{"compound": "BaAl2ZrO6", "space_group": "R32", "method": "HSEsol", "calculated E_g [eV]": 4.5}